Calculated properties

1. TlSe-type thallium indium telluride (space group I4/mcm), ε_biax = +2% in the (110) plane: rev-vdW-DF2 (remark: doubtful: the gap is so narrow that the bands may be crossed or inverted) calculated direct gap Eg,dir 0.458 eV
2. α-B (space group R-3m): DFT (LDA) (remark: without LO-TO splitting) ω_max(Γ) 1198 1/cm
3. VPtSe2Te2 (space group P2/m): vdW-DF2 magnetization M 0.27 μB per atom
4. lanthanum yttrium scandium oxide (LaYSc2O6) (space group I-42m): DFT-PBEsol ΔEf -3.54 eV per atom
5. TiMoSi2 (space group Pmmm): PET-MAD-S 1.6 (machine-learned potential) ΔEf -0.31 eV per atom
6. CuAu-ordered Ga2SbAs (space group P-4m2), ε_biax = +0.8% in the (100) plane: DFT-PBEsol V/N 26.0 Å³ per atom
7. tungsten molybdenum sulfide (WMoS4) (space group C2/m), at a pressure of 3 GPa: PBE+D3(BJ) distance from W to its farthest first-shell neighbor 2.396 Å, volume change -4.638 %
8. Mg2CdZn3O6 (space group P3m1): HSE03 calculated direct gap Eg,dir 2.779 eV
9. Li2VNbO6 (space group R3): PBEsol0 calculated band gap Eg 4.71 eV
10. Li2Y intermetallic (space group Fd-3m): SevenNet-l3i5 (machine-learned potential) V/N 23.2 Å³ per atom
11. Zn2HgS2Te (space group P3m1), keeping the Cd2HgS2Te lattice: HSE03 calculated band gap Eg 0.00 eV
12. chromium zirconium hafnium nitride (CrZrHfN3) (space group P3m1): DFT-PBEsol magnetization M 0.00 μB per atom
13. TaP (space group I41md): DFT (r2SCAN) V/N 15.8 Å³ per atom
14. lithium copper oxide (LiCu7O4) (space group P2/m): WC calculated band gap Eg 0.86 eV
15. yttrium cadmium selenide (Y2CdSe4) (space group P3m1): revTPSS V/N 33.8 Å³ per atom
16. scandium indium nitride (Sc4InN5) (space group R-3m), ε_biax = +2% in the (0001) plane: DFT (r2SCAN) mh* (harmonic average over directions) 0.621 m_0, strain energy per atom 12.62 meV atom⁻¹, average in-plane stress (tensile positive) 8.859 GPa
17. Ru3Ni5Ge2Si2 (space group P3m1), under biaxial strain of +1.6% in the (0001) plane, other dimensions fixed: DFT-PBEsol mean NN distance 2.420 Å, minimum first-shell coordination distance d_min of Ru 2.410 Å, distance from Ru to its farthest first-shell neighbor 2.904 Å
18. lanthanum bismuth antimonide (La4BiSb3) (space group Pm-3m), under uniaxial strain of -0.75% in the [001] direction: DFT (r2SCAN) V/N 35.5 Å³ per atom
19. Pd4Au3Ag2Cd3 intermetallic (space group P-3m1): DFT (r2SCAN) ΔEf -0.25 eV per atom
20. MnFePd3Ni3 intermetallic (space group Amm2): DFT (r2SCAN) density of states N(E) averaged over approximately EF ± 0.2 eV 0.517 states/eV per atom, spin polarization near the Fermi level -50.64 %, maximum spin magnetic moment on a single atom 3.899 Bohr magnetons
21. GeSi5N8 (space group Pm), ε_biax = -2.4% in the (010) plane: GFN1-xTB (tight binding) strain energy per atom 16.35 meV atom⁻¹, average in-plane stress (tensile positive) -9.613 GPa
22. HfZr4O10 (space group I4/m): PET-OMat-S+D3(BJ) (machine-learned potential) V/N 10.9 Å³ per atom
23. Al4PSb3 (space group Pmm2), +2% biaxial strain in the (001) plane, other dimensions held: PBE+D3 strain energy per atom 8.616 meV atom⁻¹, average in-plane stress (tensile positive) 2.437 GPa
24. titanium cobalt nickel silicide (TiCoNiSi2) (space group I-4m2): PET-OMat-S (machine-learned potential) minimum optical phonon frequency ω_min at the Γ point (imaginary modes negative) 172.4 1/cm
25. In2AlN3 (space group P3m1), +2% biaxial strain in the (0001) plane: DFT-PBE V/N 14.5 Å³ per atom
26. hcp elemental magnesium (space group P6_3/mmc): DFT-PBEsol density of states N(E) averaged over approximately EF ± 0.2 eV 0.375 states/eV per atom, Fermi velocity averaged over the Fermi surface 10.37 10⁵ m/s
27. NaLiTaNbO6 (space group R3), under biaxial strain of +3% in the (11-20) plane, other dimensions fixed: HSE06@PBE calculated direct gap Eg,dir 4.956 eV
28. Si3C2Ge (space group P3m1): r2SCAN+rVV10 density of states N(E) averaged over approximately EF ± 0.4 eV 0.222 states/eV per atom
29. cesium iron selenide (CsFeSe2) (space group Immm), moments aligned ferromagnetically: DFT-PBE magnetization M 0.74 μB per atom
30. HfZrO4 (space group R-3m), at 4 GPa: DFT-PBEsol volume change -1.472 %
31. strontium titanium tin oxide (Sr2TiSnO6) (space group Fm-3m), under uniaxial strain of +1% in the [110] direction: PET-OMat-S (machine-learned potential) strain energy per atom 0.913 meV atom⁻¹, uniaxial stress (tension positive) 2.225 GPa
32. hafnium tin selenide (HfSnSe4), 2D slab, uniaxially strained by +1% along a shortest lattice vector: DFT-PBE workfunction 5.94 eV